Relaxed structures from a DFT study of the reaction O-H* + BF3 → O-BF2* + HF (first ligand exchange) on α-cristobalite SiO2(101) with 4.9 single silanols per nm²

They can include metastable forms, forms that only their symmetry keeps from distorting, and reference structures, such as a clean host or a free molecule. Many lattices were held, and may come from another functional. Learned potentials proposed many of the starting structures, and made any amorphous part.

A slab (1 B, 3 F, 16 H, 64 O and 32 Si atoms), relaxed in r2SCAN+rVV10 with the first 40 atoms held:
116
Lattice="12.8567 0 0 -2.0524 12.6918 0 0 0 22.5" pbc="T T F"
H 7.08 2.814 6
H 3.353 5.987 6
H -0.375 9.16 6
H 8.755 12.333 6
H 1.73 0.184 6.474
H 10.859 3.357 6.474
H 7.132 6.53 6.474
H 3.405 9.703 6.474
O 5.86 1.102 7.332
O 2.133 4.275 7.332
O 11.262 7.448 7.332
O 7.535 10.621 7.332
Si 6.589 2.542 7.355
Si 2.862 5.715 7.355
Si -0.866 8.888 7.355
Si 8.264 12.061 7.355
Si 2.254 0.294 7.843
O 9.266 0.518 7.774
Si 11.383 3.467 7.843
O 5.539 3.691 7.774
Si 7.656 6.64 7.843
O 1.812 6.864 7.774
Si 3.929 9.813 7.843
O 10.942 10.037 7.774
O 0 2.816 7.898
O 9.129 5.989 7.898
O 5.402 9.162 7.898
O 1.675 12.335 7.898
Si 5.232 0.017 8.345
O 2.383 1.84 8.29
Si 1.505 3.19 8.345
O 11.512 5.013 8.29
Si 10.634 6.363 8.345
O 7.785 8.186 8.29
Si 6.907 9.536 8.345
O 4.058 11.358 8.29
O 7.806 2.577 8.414
O 4.078 5.75 8.414
O 0.351 8.923 8.414
O 9.48 12.096 8.414
Si 1.649 8.061 8.842
Si 9.106 1.72 8.855
O 10.409 2.675 8.866
Si 5.38 4.892 8.852
O 6.679 5.852 8.863
O 2.947 9.025 8.868
Si 10.785 11.235 8.857
O -0.773 12.197 8.865
O 5.201 0.674 9.821
O 1.523 3.854 9.811
O 10.657 7.024 9.816
O 6.901 10.193 9.821
O 5.211 4.305 10.347
O 1.443 7.426 10.311
O 8.921 1.148 10.359
O 10.665 10.628 10.354
Si 4.578 0.53 11.297
O 0.068 2.249 11.276
Si 0.855 3.662 11.262
O 9.193 5.406 11.254
Si 9.985 6.818 11.265
O 5.442 8.591 11.294
Si 6.251 9.989 11.283
O 1.729 11.804 11.376
O -0.162 4.881 11.566
O 8.985 8.044 11.585
O 5.241 11.213 11.617
O 3.577 1.734 11.665
Si 1.957 7.666 11.823
Si 9.426 1.399 11.882
Si 5.701 4.576 11.87
Si -1.761 10.906 11.896
O 10.89 0.779 12.129
O 7.16 3.944 12.143
O 3.419 7.048 12.065
O 2.102 9.265 12.061
O 9.548 2.97 12.218
O 5.845 6.153 12.169
O -1.638 12.485 12.157
O -0.29 10.302 12.254
Si 1.275 10.604 12.339
O 5.794 0.562 12.358
Si 12.439 1.157 12.379
O 2.027 3.742 12.369
Si 8.704 4.338 12.38
O 11.147 6.848 12.393
Si 4.947 7.479 12.372
O 7.433 10.023 12.382
Si -0.387 5.983 12.735
Si 8.749 9.155 12.746
Si 5.039 12.363 12.733
Si 3.338 2.894 12.791
O 4.634 3.861 12.847
O 0.891 6.98 12.824
O 10.024 10.152 12.838
O 8.374 0.64 12.863
O -0.181 1.76 13.865
O 8.939 4.985 13.854
O 5.043 8.056 13.878
O 1.794 11.006 13.9
H 2.772 10.971 14.024
O 4.674 11.578 14.125
O 2.957 2.297 14.237
H 9.846 4.946 14.191
O -0.736 5.264 14.151
H 5.917 8.246 14.239
O 8.394 8.446 14.162
H 0.686 1.59 14.263
H -0.219 4.497 14.422
H 8.811 7.606 14.381
F -0.083 12.234 14.646
H 3.498 1.629 14.682
H 4.678 12.083 14.945
B 1.1 11.786 15.153
F 4.064 0.118 15.406
F 1.017 10.895 16.154

A slab (1 B, 3 F, 16 H, 64 O and 32 Si atoms), relaxed in r2SCAN+rVV10 with the first 40 atoms held:
116
Lattice="12.8567 0 0 -2.0524 12.6918 0 0 0 22.5" pbc="T T F"
H 7.08 2.814 6
H 3.353 5.987 6
H -0.375 9.16 6
H 8.755 12.333 6
H 1.73 0.184 6.474
H 10.859 3.357 6.474
H 7.132 6.53 6.474
H 3.405 9.703 6.474
O 5.86 1.102 7.332
O 2.133 4.275 7.332
O 11.262 7.448 7.332
O 7.535 10.621 7.332
Si 6.589 2.542 7.355
Si 2.862 5.715 7.355
Si -0.866 8.888 7.355
Si 8.264 12.061 7.355
Si 2.254 0.294 7.843
O 9.266 0.518 7.774
Si 11.383 3.467 7.843
O 5.539 3.691 7.774
Si 7.656 6.64 7.843
O 1.812 6.864 7.774
Si 3.929 9.813 7.843
O 10.942 10.037 7.774
O 0 2.816 7.898
O 9.129 5.989 7.898
O 5.402 9.162 7.898
O 1.675 12.335 7.898
Si 5.232 0.017 8.345
O 2.383 1.84 8.29
Si 1.505 3.19 8.345
O 11.512 5.013 8.29
Si 10.634 6.363 8.345
O 7.785 8.186 8.29
Si 6.907 9.536 8.345
O 4.058 11.358 8.29
O 7.806 2.577 8.414
O 4.078 5.75 8.414
O 0.351 8.923 8.414
O 9.48 12.096 8.414
Si 10.774 11.237 8.847
Si 9.109 1.72 8.851
O 10.41 2.676 8.866
Si 5.379 4.893 8.855
O 6.681 5.849 8.864
Si 1.65 8.065 8.855
O 2.952 9.023 8.867
O -0.771 12.184 8.869
O 5.237 0.627 9.838
O 1.547 3.823 9.828
O 10.678 7.014 9.817
O 6.917 10.189 9.824
O 10.506 10.652 10.326
O 8.938 1.143 10.352
O 5.205 4.324 10.358
O 1.462 7.494 10.356
O 0.173 2.107 11.25
O 9.252 5.31 11.202
O 5.508 8.496 11.234
Si 4.624 0.417 11.313
Si 0.91 3.549 11.283
Si 10.021 6.733 11.258
Si 6.294 9.909 11.282
O 1.797 11.688 11.382
O -0.138 4.731 11.624
O 8.984 7.918 11.608
O 3.618 1.625 11.656
O 5.268 11.095 11.689
Si 11.066 10.804 11.834
Si 9.471 1.354 11.869
Si 5.711 4.529 11.886
Si 1.955 7.666 11.89
O -0.319 10.144 11.899
O 10.937 0.728 12.088
O 7.186 3.911 12.105
O 3.437 7.068 12.095
O 9.577 2.915 12.256
O 5.829 6.093 12.272
O 2.056 9.227 12.314
O -1.618 12.354 12.251
O 5.842 0.467 12.379
Si 12.49 1.061 12.373
O 2.068 3.598 12.411
Si 8.732 4.287 12.355
O 11.186 6.747 12.379
Si 4.975 7.46 12.371
O 7.474 9.928 12.384
Si 1.165 10.568 12.358
O 8.434 0.57 12.834
Si 3.397 2.759 12.802
O 4.675 3.751 12.849
Si -0.362 5.873 12.753
O 0.92 6.857 12.835
Si 8.774 9.041 12.758
O 10.064 10.016 12.831
Si 5.101 12.296 12.753
O -0.156 1.715 13.847
O 8.95 4.991 13.81
O 5.147 8.166 13.829
O 1.101 11.173 13.861
H 0.729 1.628 14.229
O 3.072 2.092 14.239
H 9.847 4.929 14.171
O -0.737 5.187 14.181
H 6.034 8.139 14.214
O 8.417 8.331 14.175
H 8.759 7.442 14.33
O 4.821 11.7 14.262
H -0.288 4.37 14.425
H 4.713 10.745 14.37
H 3.728 1.505 14.648
H 3.662 12.464 14.971
B 1.496 10.913 15.123
F 4.92 0.2 15.329
F 2.567 10.159 15.365
F 0.759 11.296 16.143

A slab (1 B, 3 F, 16 H, 64 O and 32 Si atoms), relaxed in r2SCAN+rVV10 with the first 40 atoms held:
116
Lattice="12.8567 0 0 -2.0524 12.6918 0 0 0 22.5" pbc="T T F"
H 7.08 2.814 6
H 3.353 5.987 6
H -0.375 9.16 6
H 8.755 12.333 6
H 1.73 0.184 6.474
H 10.859 3.357 6.474
H 7.132 6.53 6.474
H 3.405 9.703 6.474
O 5.86 1.102 7.332
O 2.133 4.275 7.332
O 11.262 7.448 7.332
O 7.535 10.621 7.332
Si 6.589 2.542 7.355
Si 2.862 5.715 7.355
Si -0.866 8.888 7.355
Si 8.264 12.061 7.355
Si 2.254 0.295 7.843
O 9.267 0.518 7.774
Si 11.383 3.467 7.843
O 5.539 3.691 7.774
Si 7.656 6.64 7.843
O 1.812 6.864 7.774
Si 3.929 9.813 7.843
O 10.941 10.037 7.774
O 0 2.816 7.898
O 9.129 5.989 7.898
O 5.402 9.162 7.898
O 1.675 12.335 7.898
Si 5.232 0.017 8.345
O 2.383 1.84 8.29
Si 1.505 3.19 8.345
O 11.512 5.013 8.29
Si 10.634 6.363 8.345
O 7.785 8.186 8.29
Si 6.907 9.536 8.345
O 4.058 11.358 8.29
O 7.806 2.577 8.414
O 4.078 5.75 8.414
O 0.351 8.923 8.414
O 9.481 12.096 8.414
Si 9.107 1.72 8.854
O 10.409 2.674 8.866
Si 5.38 4.896 8.855
O 6.683 5.849 8.864
Si 1.65 8.067 8.856
O 2.956 9.02 8.866
Si 10.774 11.236 8.85
O -0.774 12.186 8.868
O 5.24 0.632 9.838
O 1.538 3.811 9.835
O 10.669 7.007 9.821
O 6.951 10.19 9.817
O 10.512 10.651 10.331
O 8.921 1.148 10.358
O 5.197 4.355 10.368
O 1.457 7.506 10.36
O 9.255 5.292 11.215
O 5.508 8.471 11.174
Si 6.293 9.885 11.247
Si 4.575 0.379 11.286
O 0.118 2.114 11.25
Si 0.887 3.541 11.284
Si 10.011 6.725 11.261
O 1.725 11.665 11.269
O 3.604 1.61 11.65
O -0.143 4.741 11.622
O 8.965 7.904 11.609
O 5.248 11.067 11.607
Si 9.423 1.341 11.889
Si 5.682 4.549 11.904
Si 1.932 7.698 11.898
Si 11.045 10.808 11.851
O -0.344 10.155 11.958
O 10.89 0.725 12.12
O 7.159 3.942 12.126
O 3.42 7.105 12.11
O 9.514 2.894 12.306
O 5.79 6.109 12.331
O 2.039 9.254 12.324
O -1.66 12.364 12.257
O 5.771 0.366 12.387
Si 12.447 1.067 12.381
O 2.04 3.565 12.419
Si 8.709 4.293 12.378
O 11.175 6.752 12.383
Si 4.959 7.491 12.353
O 7.437 9.909 12.384
Si 1.151 10.609 12.371
Si 5.056 12.238 12.692
O 8.371 0.524 12.826
Si 3.381 2.74 12.797
O 4.643 3.751 12.843
Si -0.37 5.88 12.754
O 0.907 6.87 12.836
Si 8.748 9.03 12.756
O 10.023 10.02 12.83
O -0.188 1.734 13.848
O 8.937 5.015 13.822
O 5.167 8.304 13.765
O 1.178 11.321 13.813
H 4.935 10.432 14.091
O 4.834 11.405 14.14
H 0.691 1.623 14.237
O 3.078 2.072 14.24
H 9.833 4.951 14.184
O -0.741 5.183 14.177
H 6.034 8.189 14.185
O 8.38 8.316 14.17
H 8.72 7.426 14.322
H -0.317 4.344 14.392
H 1.764 11.025 14.526
H 3.729 1.465 14.616
F 5.588 0.408 15.22
B 4.054 11.879 15.547
F 3.1 10.893 15.689
F 5.001 11.875 16.493

A slab (1 B, 3 F, 16 H, 64 O and 32 Si atoms), relaxed in r2SCAN+rVV10 with the first 40 atoms held:
116
Lattice="12.8567 0 0 -2.0524 12.6918 0 0 0 22.5" pbc="T T F"
H 7.08 2.814 6
H 3.353 5.987 6
H -0.375 9.16 6
H 8.755 12.333 6
H 1.73 0.184 6.474
H 10.859 3.357 6.474
H 7.132 6.53 6.474
H 3.405 9.703 6.474
O 5.86 1.102 7.332
O 2.133 4.275 7.332
O 11.262 7.448 7.332
O 7.535 10.621 7.332
Si 6.589 2.542 7.355
Si 2.862 5.715 7.355
Si -0.866 8.888 7.355
Si 8.264 12.061 7.355
Si 2.254 0.295 7.843
O 9.267 0.518 7.774
Si 11.383 3.467 7.843
O 5.539 3.691 7.774
Si 7.656 6.64 7.843
O 1.812 6.864 7.774
Si 3.929 9.813 7.843
O 10.941 10.037 7.774
O 0 2.816 7.898
O 9.129 5.989 7.898
O 5.402 9.162 7.898
O 1.675 12.335 7.898
Si 5.232 0.017 8.345
O 2.383 1.84 8.29
Si 1.505 3.19 8.345
O 11.512 5.013 8.29
Si 10.634 6.363 8.345
O 7.785 8.186 8.29
Si 6.907 9.536 8.345
O 4.058 11.358 8.29
O 7.806 2.577 8.414
O 4.078 5.75 8.414
O 0.351 8.923 8.414
O 9.481 12.096 8.414
Si 10.776 11.237 8.848
Si 9.107 1.72 8.854
O 10.409 2.674 8.866
Si 5.379 4.896 8.857
O 6.683 5.849 8.865
Si 1.646 8.066 8.851
O 2.957 9.014 8.868
O -0.773 12.188 8.867
O 5.251 0.627 9.841
O 1.551 3.818 9.83
O 10.668 7.008 9.82
O 6.964 10.155 9.833
O 1.407 7.496 10.344
O 10.524 10.655 10.328
O 8.923 1.153 10.361
O 5.191 4.368 10.375
O 0.135 2.101 11.22
O 9.261 5.289 11.212
O 5.518 8.465 11.234
Si 4.602 0.349 11.292
Si 0.9 3.529 11.275
Si 10.02 6.722 11.265
Si 6.337 9.862 11.281
O 1.78 11.621 11.265
O -0.139 4.715 11.62
O 8.979 7.898 11.629
O 5.3 11.059 11.624
O 3.611 1.561 11.666
Si 11.072 10.816 11.842
Si 9.438 1.348 11.888
Si 5.674 4.538 11.915
Si 1.916 7.654 11.871
O -0.319 10.156 11.937
O 3.397 7.02 12
O 10.907 0.732 12.107
O 7.158 3.945 12.115
O -1.63 12.373 12.249
O 9.519 2.901 12.31
Si 4.906 7.462 12.346
O 2.05 9.202 12.32
O 5.8 0.347 12.392
Si 12.465 1.068 12.362
O 2.054 3.54 12.408
Si 8.708 4.296 12.374
O 5.751 6.088 12.394
O 11.191 6.733 12.378
O 7.47 9.868 12.424
Si 1.182 10.572 12.361
Si 5.092 12.231 12.7
O 8.396 0.531 12.836
Si 3.383 2.703 12.798
O 4.651 3.707 12.846
Si -0.368 5.848 12.757
O 0.915 6.832 12.84
Si 8.807 9.017 12.798
O 10.051 10.047 12.825
O 5.013 8.327 13.737
O -0.171 1.757 13.822
O 8.907 5.025 13.818
O 1.218 11.279 13.807
H 5.029 10.426 14.09
O 4.884 11.393 14.149
H 0.707 1.644 14.215
O 3.065 2.048 14.244
H 9.803 5.003 14.185
O -0.735 5.14 14.175
O 8.643 8.319 14.242
H -0.376 4.26 14.34
H 8.592 7.356 14.269
H 1.803 10.967 14.513
H 3.692 1.412 14.613
H 4.852 7.882 14.575
F 5.565 0.319 15.243
B 4.077 11.804 15.543
F 3.158 10.776 15.655
F 5.007 11.812 16.508

A slab (1 B, 3 F, 16 H, 64 O and 32 Si atoms), relaxed in r2SCAN+rVV10 with the first 40 atoms held:
116
Lattice="12.8567 0 0 -2.0524 12.6918 0 0 0 22.5" pbc="T T F"
H 7.08 2.814 6
H 3.353 5.987 6
H -0.375 9.16 6
H 8.755 12.333 6
H 1.73 0.184 6.474
H 10.859 3.357 6.474
H 7.132 6.53 6.474
H 3.405 9.703 6.474
O 5.86 1.102 7.332
O 2.133 4.275 7.332
O 11.262 7.448 7.332
O 7.535 10.621 7.332
Si 6.589 2.542 7.355
Si 2.862 5.715 7.355
Si -0.866 8.888 7.355
Si 8.264 12.061 7.355
Si 2.254 0.295 7.843
O 9.267 0.518 7.774
Si 11.383 3.467 7.843
O 5.539 3.691 7.774
Si 7.656 6.64 7.843
O 1.812 6.864 7.774
Si 3.929 9.813 7.843
O 10.941 10.037 7.774
O 0 2.816 7.898
O 9.129 5.989 7.898
O 5.402 9.162 7.898
O 1.675 12.335 7.898
Si 5.232 0.017 8.345
O 2.383 1.84 8.29
Si 1.505 3.19 8.345
O 11.512 5.013 8.29
Si 10.634 6.363 8.345
O 7.785 8.186 8.29
Si 6.907 9.536 8.345
O 4.058 11.358 8.29
O 7.806 2.577 8.414
O 4.078 5.75 8.414
O 0.351 8.923 8.414
O 9.481 12.096 8.414
Si 10.775 11.236 8.848
Si 9.108 1.72 8.853
O 10.41 2.674 8.866
Si 5.379 4.897 8.858
O 6.683 5.849 8.865
Si 1.645 8.064 8.852
O 2.955 9.015 8.868
O -0.772 12.186 8.867
O 5.243 0.616 9.847
O 1.557 3.824 9.827
O 10.672 7.011 9.818
O 6.965 10.158 9.831
O 1.408 7.485 10.34
O 10.515 10.656 10.327
O 8.922 1.155 10.36
O 5.197 4.372 10.378
O 0.169 2.092 11.215
O 9.271 5.289 11.207
O 5.515 8.472 11.231
Si 4.626 0.363 11.317
Si 0.911 3.53 11.273
Si 10.027 6.723 11.263
Si 6.34 9.865 11.28
O 1.826 11.628 11.364
O -0.142 4.702 11.622
O 8.983 7.897 11.628
O 5.303 11.066 11.622
O 3.631 1.573 11.689
Si 11.076 10.806 11.836
Si 9.459 1.35 11.879
Si 5.688 4.551 11.915
Si 1.92 7.645 11.867
O -0.317 10.136 11.902
O 3.403 7.013 11.992
O 10.93 0.734 12.075
O 7.17 3.952 12.116
O -1.615 12.361 12.247
O 9.533 2.901 12.305
Si 4.907 7.468 12.344
O 2.051 9.192 12.309
O 5.844 0.394 12.398
Si 12.486 1.06 12.351
O 2.066 3.554 12.405
Si 8.722 4.297 12.371
O 5.766 6.101 12.392
O 11.198 6.732 12.374
O 7.475 9.87 12.42
Si 1.164 10.548 12.393
Si 5.123 12.243 12.692
O 8.438 0.522 12.837
Si 3.397 2.728 12.807
Si -0.366 5.841 12.755
O 0.924 6.816 12.836
Si 8.81 9.015 12.796
O 10.058 10.041 12.825
O 4.667 3.726 12.855
O 5.003 8.338 13.732
O -0.168 1.75 13.812
O 8.926 5.025 13.814
O 1.048 11.129 13.885
H 4.965 10.451 14.118
O 4.877 11.426 14.145
H 0.693 1.616 14.232
H 9.823 4.997 14.182
O -0.739 5.136 14.173
O 8.634 8.317 14.239
O 3.073 2.09 14.261
H -0.375 4.259 14.344
H 8.615 7.353 14.267
H 1.785 11.525 14.371
H 4.872 7.898 14.577
H 3.74 1.547 14.699
F 3.005 12.525 15.187
B 4.224 11.959 15.573
F 7.141 0.18 16.042
F 4.081 10.808 16.265

A slab (1 B, 3 F, 16 H, 64 O and 32 Si atoms), relaxed in r2SCAN+rVV10 with the first 40 atoms held:
116
Lattice="12.8567 0 0 -2.0524 12.6918 0 0 0 22.5" pbc="T T F"
H 7.08 2.814 6
H 3.353 5.987 6
H -0.375 9.16 6
H 8.755 12.333 6
H 1.73 0.184 6.474
H 10.859 3.357 6.474
H 7.132 6.53 6.474
H 3.405 9.703 6.474
O 5.86 1.102 7.332
O 2.133 4.275 7.332
O 11.262 7.448 7.332
O 7.535 10.621 7.332
Si 6.589 2.542 7.355
Si 2.862 5.715 7.355
Si -0.866 8.888 7.355
Si 8.264 12.061 7.355
Si 2.254 0.294 7.843
O 9.266 0.518 7.774
Si 11.383 3.467 7.843
O 5.539 3.691 7.774
Si 7.656 6.64 7.843
O 1.812 6.864 7.774
Si 3.929 9.813 7.843
O 10.942 10.037 7.774
O 0 2.816 7.898
O 9.129 5.989 7.898
O 5.402 9.162 7.898
O 1.675 12.335 7.898
Si 5.232 0.017 8.345
O 2.383 1.84 8.29
Si 1.505 3.19 8.345
O 11.512 5.013 8.29
Si 10.634 6.363 8.345
O 7.785 8.186 8.29
Si 6.907 9.536 8.345
O 4.058 11.358 8.29
O 7.806 2.577 8.414
O 4.078 5.75 8.414
O 0.351 8.923 8.414
O 9.48 12.096 8.414
Si 10.774 11.236 8.85
Si 9.107 1.719 8.853
O 10.409 2.674 8.868
Si 5.38 4.896 8.856
O 6.683 5.85 8.864
Si 1.651 8.067 8.856
O 2.956 9.021 8.866
O -0.774 12.187 8.868
O 5.243 0.634 9.837
O 1.536 3.809 9.837
O 10.664 7.006 9.823
O 6.952 10.195 9.814
O 10.511 10.646 10.327
O 8.919 1.142 10.355
O 5.201 4.354 10.368
O 1.462 7.506 10.36
O 9.261 5.294 11.228
O 5.52 8.47 11.172
Si 6.297 9.888 11.245
Si 4.577 0.383 11.286
O 0.112 2.122 11.262
Si 0.889 3.545 11.291
Si 10.015 6.728 11.268
O 1.728 11.67 11.269
O 3.609 1.616 11.648
O -0.132 4.751 11.632
O 8.969 7.906 11.621
O 5.245 11.065 11.608
Si 11.052 10.807 11.843
Si 9.427 1.333 11.883
Si 5.69 4.548 11.903
Si 1.944 7.704 11.896
O -0.338 10.152 11.947
O 10.892 0.711 12.111
O 7.165 3.937 12.125
O 3.431 7.109 12.108
O -1.65 12.364 12.242
O 9.522 2.887 12.295
O 5.8 6.108 12.327
O 2.051 9.261 12.317
O 5.773 0.368 12.387
Si 12.447 1.06 12.38
O 2.044 3.564 12.425
Si 8.716 4.284 12.382
O 11.183 6.761 12.385
Si 4.972 7.491 12.352
O 7.443 9.919 12.38
Si 1.154 10.609 12.367
Si 5.057 12.237 12.69
O 8.375 0.52 12.824
Si 3.388 2.742 12.799
O 4.649 3.755 12.844
Si -0.36 5.895 12.759
O 0.92 6.881 12.839
Si 8.752 9.042 12.758
O 10.033 10.025 12.83
O 8.943 4.985 13.834
O 5.182 8.301 13.764
O 1.167 11.311 13.814
O -0.199 1.705 13.857
H 4.938 10.435 14.095
O 4.833 11.407 14.141
O 3.094 2.072 14.243
H 9.841 4.926 14.193
O -0.733 5.215 14.191
H 6.053 8.19 14.178
O 8.37 8.35 14.179
H 0.676 1.588 14.252
H 8.763 7.495 14.387
H -0.251 4.427 14.461
H 1.77 11.033 14.521
H 3.756 1.478 14.621
F 5.594 0.419 15.215
B 4.054 11.887 15.544
F 3.093 10.908 15.687
F 4.998 11.881 16.493

A slab (1 B, 3 F, 16 H, 64 O and 32 Si atoms), relaxed in r2SCAN+rVV10 with the first 40 atoms held:
116
Lattice="12.8567 0 0 -2.0524 12.6918 0 0 0 22.5" pbc="T T F"
H 7.08 2.814 6
H 3.353 5.987 6
H -0.375 9.16 6
H 8.755 12.333 6
H 1.73 0.184 6.474
H 10.859 3.357 6.474
H 7.132 6.53 6.474
H 3.405 9.703 6.474
O 5.86 1.102 7.332
O 2.133 4.275 7.332
O 11.262 7.448 7.332
O 7.535 10.621 7.332
Si 6.589 2.542 7.355
Si 2.862 5.715 7.355
Si -0.866 8.888 7.355
Si 8.264 12.061 7.355
Si 2.254 0.295 7.843
O 9.267 0.518 7.774
Si 11.383 3.467 7.843
O 5.539 3.691 7.774
Si 7.656 6.64 7.843
O 1.812 6.864 7.774
Si 3.929 9.813 7.843
O 10.941 10.037 7.774
O 0 2.816 7.898
O 9.129 5.989 7.898
O 5.402 9.162 7.898
O 1.675 12.335 7.898
Si 5.232 0.017 8.345
O 2.383 1.84 8.29
Si 1.505 3.19 8.345
O 11.512 5.013 8.29
Si 10.634 6.363 8.345
O 7.785 8.186 8.29
Si 6.907 9.536 8.345
O 4.058 11.358 8.29
O 7.806 2.577 8.414
O 4.078 5.75 8.414
O 0.351 8.923 8.414
O 9.481 12.096 8.414
Si 10.774 11.236 8.85
Si 9.107 1.719 8.853
O 10.409 2.674 8.866
Si 5.38 4.896 8.855
O 6.683 5.849 8.864
Si 1.651 8.067 8.855
O 2.956 9.021 8.866
O -0.774 12.186 8.868
O 5.242 0.633 9.838
O 1.535 3.808 9.837
O 10.668 7.006 9.822
O 6.951 10.192 9.815
O 10.511 10.647 10.328
O 8.919 1.146 10.356
O 5.198 4.355 10.367
O 1.461 7.507 10.36
O 9.261 5.29 11.22
O 5.517 8.469 11.173
Si 6.296 9.886 11.246
Si 4.576 0.38 11.286
O 0.115 2.117 11.26
Si 0.888 3.542 11.29
Si 10.014 6.725 11.264
O 1.725 11.668 11.267
O 3.608 1.613 11.649
O -0.136 4.746 11.632
O 8.966 7.902 11.614
O 5.246 11.064 11.608
Si 11.048 10.805 11.846
Si 9.425 1.336 11.886
Si 5.687 4.548 11.902
Si 1.941 7.702 11.896
O -0.341 10.152 11.951
O 10.891 0.716 12.115
O 7.163 3.939 12.122
O 3.427 7.109 12.11
O -1.656 12.361 12.25
O 9.518 2.889 12.303
O 5.796 6.108 12.33
O 2.047 9.259 12.319
O 5.772 0.364 12.387
Si 12.446 1.061 12.382
O 2.044 3.564 12.423
Si 8.713 4.287 12.379
O 11.179 6.757 12.384
Si 4.968 7.49 12.354
O 7.442 9.914 12.381
Si 1.152 10.609 12.367
Si 5.057 12.236 12.691
O 8.373 0.521 12.824
Si 3.386 2.74 12.799
O 4.647 3.752 12.843
Si -0.364 5.89 12.759
O 0.915 6.878 12.837
Si 8.75 9.033 12.756
O 10.029 10.018 12.83
O 8.937 5.002 13.826
O 5.178 8.302 13.765
O 1.173 11.318 13.811
O -0.195 1.712 13.856
H 4.933 10.433 14.094
O 4.834 11.406 14.141
H 0.68 1.595 14.25
O 3.09 2.071 14.242
H 9.832 4.936 14.191
O -0.736 5.208 14.189
H 6.048 8.193 14.178
O 8.373 8.328 14.172
H 8.731 7.449 14.345
H -0.269 4.406 14.446
H 1.763 11.026 14.522
H 3.747 1.471 14.619
F 5.593 0.414 15.213
B 4.058 11.885 15.544
F 3.103 10.902 15.693
F 5.005 11.887 16.491

A slab (1 B, 2 F, 15 H, 64 O and 32 Si atoms), relaxed in r2SCAN+rVV10 with the first 40 atoms held:
114
Lattice="12.8567 0 0 -2.0524 12.6918 0 0 0 22.5" pbc="T T F"
H 7.08 2.814 6
H 3.353 5.987 6
H -0.375 9.16 6
H 8.755 12.333 6
H 1.73 0.184 6.474
H 10.859 3.357 6.474
H 7.132 6.53 6.474
H 3.405 9.703 6.474
O 5.86 1.102 7.332
O 2.133 4.275 7.332
O 11.262 7.448 7.332
O 7.535 10.621 7.332
Si 6.589 2.542 7.355
Si 2.862 5.715 7.355
Si -0.866 8.888 7.355
Si 8.264 12.061 7.355
Si 2.254 0.295 7.843
O 9.267 0.518 7.774
Si 11.383 3.467 7.843
O 5.539 3.691 7.774
Si 7.656 6.64 7.843
O 1.812 6.864 7.774
Si 3.929 9.813 7.843
O 10.941 10.037 7.774
O 0 2.816 7.898
O 9.129 5.989 7.898
O 5.402 9.162 7.898
O 1.675 12.335 7.898
Si 5.232 0.017 8.345
O 2.383 1.84 8.29
Si 1.505 3.19 8.345
O 11.512 5.013 8.29
Si 10.634 6.363 8.345
O 7.785 8.186 8.29
Si 6.907 9.536 8.345
O 4.058 11.358 8.29
O 7.806 2.577 8.414
O 4.078 5.75 8.414
O 0.351 8.923 8.414
O 9.481 12.096 8.414
Si 9.107 1.72 8.855
O 10.409 2.676 8.865
Si 5.379 4.893 8.853
O 6.682 5.848 8.865
Si 1.651 8.065 8.854
O 2.952 9.022 8.866
Si 10.777 11.238 8.851
O -0.773 12.19 8.867
O 5.238 0.651 9.831
O 1.529 3.829 9.824
O 10.664 7.007 9.821
O 6.931 10.179 9.822
O 10.556 10.664 10.345
O 8.924 1.151 10.357
O 5.188 4.324 10.354
O 1.459 7.494 10.355
O 0.089 2.142 11.233
O 9.211 5.326 11.217
O 5.462 8.512 11.221
Si 4.582 0.412 11.283
Si 0.857 3.57 11.263
Si 9.987 6.748 11.257
Si 6.253 9.927 11.26
O 1.74 11.683 11.256
O 3.57 1.617 11.641
O -0.174 4.769 11.593
O 8.96 7.949 11.587
O 5.238 11.135 11.594
Si 9.393 1.355 11.897
Si 5.667 4.538 11.889
Si 1.926 7.683 11.896
Si 11.037 10.852 11.879
O 10.868 0.751 12.149
O 7.139 3.928 12.131
O 3.404 7.091 12.14
O -0.345 10.223 12.078
O 9.508 2.92 12.283
O 5.784 6.104 12.268
O 2.03 9.25 12.292
Si 1.189 10.619 12.344
O -1.681 12.411 12.278
O 5.749 0.423 12.402
Si 12.419 1.115 12.383
O 2.014 3.603 12.391
Si 8.685 4.305 12.371
O 11.144 6.768 12.389
Si 4.949 7.482 12.373
O 7.412 9.936 12.389
Si -0.399 5.891 12.743
Si 8.727 9.062 12.743
O 8.339 0.563 12.834
Si 3.342 2.761 12.773
O 4.619 3.752 12.838
O 0.877 6.883 12.832
O 10 10.059 12.835
Si 5.021 12.25 12.755
O -0.194 1.81 13.837
O 8.909 5.023 13.82
O 5.173 8.191 13.824
O 1.366 11.345 13.788
H 0.714 1.773 14.174
O 2.971 2.11 14.212
H 9.809 4.965 14.175
O -0.754 5.166 14.157
H 6.074 8.146 14.177
O 8.38 8.323 14.152
O 4.707 11.529 14.175
H -0.384 4.289 14.314
H 8.704 7.421 14.271
H 4.948 10.601 14.285
H 3.557 1.472 14.638
B 2.059 11.359 14.938
F 2.492 10.269 15.534
F 2.2 12.523 15.574
